Al3PAs2 [P3m1] | RPBE | lowest zone-center optical phonon frequency (negative if imaginary) 69.81 cm^-1
rhombohedral Ga<sub>2</sub>ZnNa<sub>6</sub> [R-3m] | DFT (PBE) | lowest zone-center optical phonon frequency (negative if imaginary) 41.76 cm^-1
SrBe3O4 [P-62c] | DFT (PBE) | lowest zone-center optical phonon frequency (negative if imaginary) 95.02 cm^-1 | orientationally averaged electronic relative permittivity ε<sub>r</sub>,∞ 3.140 | long-wavelength refractive index n<sub>∞</sub> averaged over polarisation directions 1.772 | refractive index difference n<sub>e</sub> − n<sub>o</sub> 0.017
tetragonal lead zirconate (PbZrO<sub>3</sub>) [P4mm], -2.25% biaxial strain in (001), no Poisson relaxation | DFT (PBE) | lowest zone-center optical phonon frequency (negative if imaginary) -35.69 cm^-1 | orientationally averaged electronic relative permittivity ε<sub>r</sub>,∞ 6.114; vs experimental value: unstrained PbZrO3 (Pbam): electronic permittivity = 4.8